Calculated properties

SG4 gives SbP₅ (space group P2₁/m) a calculated band gap of 0.00 eV.
PBEsol predicts that NaLiBa₂Nb₄O₁₂ (space group I4/mmm) (remark: doubtful: the cell and its end members may not have kept one structure) has an energy of mixing from NaBaNb2O6 and LiBaNb2O6 in the P4/mmm structure of -0.043 meV/atom.